First-principles data

When Cu-site Cd (Cd(Cu)) in CuAgF6 [R-3] (1-in-4 replacement) is calculated with r²SCAN+rVV10, the total spin moment per cell is 1 μB and the maximum local spin moment is 1.050 μB.
We ran HSE on the (110) surface of Ag2In3Bi [Fmm2] (9.9 Å film) and found that its calculated band gap is 0.00 eV.